Crystal	Symmetry	Functional	Remark	ΔE$_{mix}$ vs. Pmc21 SrCaC$_2$O$_6$ and Pmc21 SrMgC$_2$O$_6$ [meV/atom]
C4 Ca1 Mg1 O12 Sr2	Pm, #6	DFT (PBEsol)	doubtful: it includes the strain energy of another functional's geometry	-6.640